DFT results

O<sub>4</sub>VZr (C2/m), F<sub>O</sub> center (site 2 of 4), 12.5% F-doped by PBEsol+SOC → net μ<sub>spin</sub> per cell 2.999 Bohr magnetons, highest spin moment of any atom 1.790 Bohr magnetons, maximum absolute m<sub>orb</sub> over all atomic sites 0.075 Bohr magnetons
PPd<sub>4</sub>Si (I4<sub>1</sub>/amd), (110) face, slab thickness = 6.0 Å by optB88-vdW (remark: doubtful: it includes the strain energy of another functional's geometry) → E<sub>surf</sub> 1.18 J/m^2
β-BW (Cmcm), (100) face, slab thickness = 6.3 Å by HSE06 → E<sub>vac</sub> − E<sub>F</sub> 4.80 eV
Pt<sub>4</sub>S<sub>7</sub>Se<sub>3</sub>Sn (P3m1), Bi<sub>Pt</sub> center (site 3 of 4), sublattice concentration 1/12 by r2SCAN+D3(BJ) → a 3.638 Å, unit-cell edge length c 27.11 Å, ⟨d⟩ from the doped site to its 6 NNs 2.684 Å, atomic volume change ΔΩ/Ω<sub>0</sub> 3.102 %